LAK on r²SCAN geometries gives InGaZnO4 (R3m) with Hf on 6.25% of the Zn sites (7.7×10²⁰ cm⁻³) (crystal with Ga and Zn in separate layers, periodic array of neutral dopants, at the undoped r2SCAN lattice, no spin-orbit coupling) (remark: not checked against measurements) a shift of the valence band maximum on doping, referenced to the host atomic cores of -0.078 eV, an unfolded spectral weight of the valence band maximum of 80 %, a VBM weight on Hf of 0.1 %, a CBM energy of the doped crystal relative to the pristine CBM, after alignment at the host cores of -0.030 eV, a spectral weight retained by the conduction band edge of 99 % and a Hf contribution to the conduction band minimum of 0.6 %.

HSE06 on r²SCAN+rVV10 geometries gives Ce-substituted Hf₀.₅Zr₀.₅O₂ (monoclinic, P21/c) with a Ce cation fraction of 6.25% (in-plane cell vectors of the polar phase's (001) plane scaled by -1% biaxial strain, own orientation of lowest energy, one special quasi-random Hf₁₅Zr₁₅Ce₂O₆₄ cell) (remark: not checked against measurements) a calculated VBM–CBM gap (counting any defect levels) of 4.2 eV.

DD-r²SCAN gives the C interstitial (Cᵢ) in monoclinic HfO₂ (net magnetization 1 μB (q = -3), 0 μB (q = -4), metastable geometry for q = -4) (remark: one charge is never the lowest (negative U); the same atoms are lower as another defect; the host also self-traps holes; such barriers missed their lab check, and real ones can be far lower) an activation barrier for capture of a hole at charge -4, Marcus model of 2.14 eV.

r²SCAN+rVV10 gives a surface Si atom (bonded to 3 Si and Ge, and to Al of the adsorbate; 1.8 Å below the adsorbate-free surface's top heavy atom) beside reacted AlMe3 (split into C2H6Al (on Ge and Si) and CH3 (on Si)) on bare Si₀.₅Ge₀.₅(100) in the p(2×2) buckled-dimer reconstruction (at a coverage of 0.82/nm²) (remark: one random arrangement of the alloy; other products may be lower) a smallest bond length d(Si–Si) of 2.35 Å, a longest Si-Si bond distance of 2.42 Å, a silicon–germanium bond length of 2.57 Å and a distance from surface Si to the bonded Al atom of the adsorbate of 2.55 Å.

r²SCAN+rVV10 gives one NH3 molecule in low-k organosilicate glass (SiCOH) with a 1:3 CH3:Si ratio (Si₃₀C₁₀O₅₅H₃₀ supercell) (at the top of the barrier in one periodic cell's bottleneck, closest contact 1.85 Å between H of the gas and O of the glass, opening centred 2.13 Å from the nearest atom of the undisturbed structure) (remark: the glass is a bond-switching model; what the saddle joins is unconfirmed; a lower path may be missing; the top is approximate, as no saddle converged) a net charge of the molecule from Bader analysis of 0.00 e, a maximum intramolecular bond length d_max of 1.019 Å, a maximum host-atom displacement of 0.72 Å and a glass strain energy of 0.18 eV.

DFT (PBEsol) gives Y on the In site (Y_In) in bixbyite In₂O₃ (Ia3̄) (In site with C2 symmetry, neutral charge state) a d_Y–O (2 nearest O) of 2.20 Å, an Y–O bond-stretching force constant (2 nearest O neighbours) of 5.7 eV/Å², an yttrium–oxygen separation for the 3rd to 4th closest neighbouring oxygen atoms of 2.24 Å, a spring constant for stretching between yttrium and the 3rd to 4th closest oxygen atoms of 4.8 eV/Å², an interatomic distance r between Y and its 5th–6th closest O atoms of 2.30 Å and an Y–O stretching force constant for the 5th to 6th nearest O atoms of 3.4 eV/Å².

r²SCAN+rVV10 on r²SCAN geometries predicts that an La atom inserted into amorphous Si₂N₂O (ensemble mean over amorphous models, lowest-energy site in each) (remark: not checked against measurements; a learned potential made the glass; the guest binds to a flaw of the glass in some cells) has a (1+/3+) level relative to the valence band maximum of 0.64 eV.

hybrid DFT (HSE06) gives Ge on the Se site (Ge_Se) in zinc-blende ZnSe (Δμi = 0 for all elements, relative to the elemental phases) (remark: not checked against measurements) a charge-state -2 formation energy (EF at the VB maximum) of 7.64 eV.

rev-vdW-DF2//r²SCAN+rVV10 gives the reaction O-H* + MoCl5 → O-MoCl4* + HCl at a full inhibitor layer of 2,2,6,6-tetramethyl-3,5-heptanedione (enol) (bound by Hthd + OH* → C11H19O2* + H2O; 1.4 per nm²) on amorphous SiO₂ with 4.1 OH/nm² (lateral cell area: 1.45 nm²) (remark: not checked against measurements; one patch of a glass that a learned potential made; the reference layer relaxed to a lower form; the slab has a lower form) an apparent activation energy relative to the separated reactants of 0.59 eV, a surface reaction barrier starting from the adsorbed state of 1.17 eV, an inhibitor-induced shift in transition-state energy (inhibited minus uninhibited surface, each at its best site) of 0.90 eV, an E(adsorbed products) − E(separated reactants) of 0.54 eV and an overall reaction energy, separated reactants to separated products of 0.61 eV.

ωB97M-V//ωB97X-D3(BJ) gives the gas-phase dissociation SnCl3⁺ → SnCl2⁺ + Cl (remark: not checked against measurements) a D(0 K) of 3.12 eV.

DFT (r2SCAN) gives CsCl-type PdAl (remark: not checked against measurements) a squared intraband plasma frequency in energy units, ħ²ω_p² of 68.7 eV².

ωB97M-V//ωB97X-D3(BJ) gives the gas-phase dissociative ionization e⁻ + B(iPr)Cl2 → BCl2⁺ + iPr + 2 e⁻ (remark: not checked against measurements) an Eth (thermochemical, 0 K) of 11.49 eV.

DFT (r2SCAN) gives ScNiC₂ (P4/nmm) (r2SCAN-relaxed structure) a resistivity–mean free path product for transport along a, constant-λ approximation of 13.6 ×10⁻¹⁶ Ω m², a product of bulk resistivity and electron mean free path for current along c, with constant mean free path of 12.6 ×10⁻¹⁶ Ω m² and a ρλ product (constant mean free path, from the direction-averaged conductivity) of 13.2 ×10⁻¹⁶ Ω m².

r²SCAN+SOC gives hcp Zn (P6₃/mmc) (remark: not checked against measurements) a Sharvin conductance per unit area through the (0001) plane of 0.837 ×10¹⁵ S/m², a Sharvin conductance per unit area through the (101̄0) plane of 0.709 ×10¹⁵ S/m², a Sharvin conductance per unit area through the (112̄0) plane of 0.758 ×10¹⁵ S/m², a Sharvin conductance per unit area through the (101̄1) plane of 0.767 ×10¹⁵ S/m² and a ⟨G/A⟩ in the ballistic limit, averaged over all plane normals of 0.794 ×10¹⁵ S/m².

transition-state theory on HSE06-D3(BJ)//r²SCAN+rVV10 gives the reaction O-H* + Ru(EtCp)2 → O-Ru(EtCp)* + EtCpH (Ru(EtCp)2 = bis(ethylcyclopentadienyl)ruthenium) at a full inhibitor layer of trimethoxy(propyl)silane (bound by Si(nPr)(OMe)3 + H* → SiC5H13O2* + CH4O; 2.0 per nm²), less one molecule per cell, on amorphous TiO2 with 4.1 OH per nm² (1.46 nm² cell, gas at 10 Pa) (remark: not checked against measurements; one patch of a glass that a learned potential made; the product can fall back, so it assumes a further step that takes 1 s; with estimated vibrations) a log10(r_net / s⁻¹) per site at 150 °C, competing reactions neglected of -15.9, a log10(r_net / s⁻¹) per site at 250 °C, competing reactions neglected of -12.8 and a log10(r_net / s⁻¹) per site at 350 °C, competing reactions neglected of -10.2.

a collision-limit estimate on r²SCAN-D4//PBE0-D3(BJ) predicts that the gas-phase reaction InH2(OMe) → InH2 + OMe (remark: not checked against measurements) has an upper bound on log10(k∞/s⁻¹) at 200 °C of -15.9, an upper bound on log10(k∞/s⁻¹) at 300 °C of -10.0 and an upper bound on log10(k∞/s⁻¹) at 400 °C of -5.9.

hybrid DFT (HSE06) predicts that F_O in amorphous In-Ga-Zn-O (In:Ga:Zn = 1:1:2) (O site, originally CN = 3 with r(O–Ga) = 1.79, 1.85 Å and r(O–Zn) = 1.94 Å, EC − EF = 0, w.r.t. ½F₂ and ½O₂) (remark: a learned potential made the glass; not checked against measurements; one site in one model) has a defect formation energy, q = +1 of -0.45 eV and a defect formation energy, q = -1 of 1.04 eV.

DFT (r2SCAN) gives a freestanding (100) thin film (t = 1.71 nm) of PtAl (P2₁3) (14-atomic-layer slab, both surfaces Al/Pt-terminated and cut 0.92 Å above the next Al/Pt layer, T = 300 K, transport along the lower-conductance in-plane <100> direction, projected onto atomic spheres) a G_layer/G_total (ballistic, layer 1 from the top, Al/Pt) of 10.3 %, a G_layer/G_total (ballistic, layer 2 from the top, Al/Pt) of 9.9 %, a G_layer/G_total (ballistic, layer 3 from the top, Al/Pt) of 5.1 %, a G_layer/G_total (ballistic, layer 4 from the top, Al/Pt) of 6.3 %, a G_layer/G_total (ballistic, layer 5 from the top, Al/Pt) of 4.0 % and a G_layer/G_total (ballistic, layer 6 from the top, Al/Pt) of 4.6 %.

binary-encounter-Bethe (BEB) theory on Hartree-Fock orbitals with an ωB97M-V threshold predicts that gaseous HNC (name: hydrogen isocyanide) (remark: not checked against measurements) has an electron kinetic energy at the ionisation cross-section peak (E_peak) of 82 eV.

scalar-relativistic r²SCAN predicts that a single gas-phase pair of neutral Ca and Tl atoms (lowest state found, E(AB) − E(A) − E(B)) (remark: not checked against measurements; lacks spin-orbit coupling, which matters here) has an interaction potential at an internuclear distance of 2.8 Å of -0.512 eV.

HSE06 on r²SCAN geometries predicts that a Ga atom (bonded to 4 O at 1.82 to 1.89 Å) (the higher in coupling of 2 such) in amorphous multicomponent oxide with In, Ga and Zn cations in a mole ratio of 2:2:1 (defect-free quenched configuration #4) (remark: such values missed their lab check; a learned potential made the glass) has a ⁷¹Ga quadrupolar coupling constant C_Q of 25.5 MHz.

DFT (PBEsol) gives wurtzite AlN with 8.33% Sc on the cation sublattice ((0001) layer biaxially strained by +2%, one Al₄₄Sc₄N₄₈ quasirandom cell, no configurational averaging) (remark: the same calculation in r2SCAN+rVV10 missed its lab check) a basal-plane high-frequency permittivity ε∞,11, 3 ∥ c of 4.82 and a high-frequency dielectric constant parallel to the c axis of 5.06.

ωB97X-D3(BJ) predicts that the transition state of the gas-phase oxidative addition WCp2 + HCl → WHCp2Cl (singlet path) has a magnitude of the imaginary vibrational frequency of 465 cm-1 and a sum of Hirshfeld atomic charges Σq over the fragment from reactant 1 of -0.21 e.

ωB97M-V/SMD//B3LYP-D4 predicts that HBr-induced splitting of WO₂(OH)-OWO₂OH (WO₃ model cluster) at its W–O bond under aqueous conditions (3 additional explicit water molecules, 1 M preassociated etchant, incoming ligand binds to the metal first) (remark: this method missed its lab check; includes the metal's uptake of water; the metal may hold too few waters; forms with a further bridge, which can be much lower, were left out) has a Gibbs free energy of the reactant complex relative to the separated reactants at 25 °C of -17.9 kJ mol⁻¹, a Gibbs free energy of the first transition state (W-Br bond formation) relative to the separated reactants at 25 °C of 25.4 kJ mol⁻¹, an intermediate free energy referenced to the free reactants (bond not yet broken, entering group other than water bonded to the metal, 25 °C) of -20.1 kJ mol⁻¹, a Gibbs energy of the W–O cleavage transition state (TS2) at 25 °C measured from the reactants at infinite separation of 13.5 kJ mol⁻¹ and a Gibbs energy ΔG of the post-reactive complex relative to the reactants at infinite separation (25 °C) of -7.2 kJ mol⁻¹.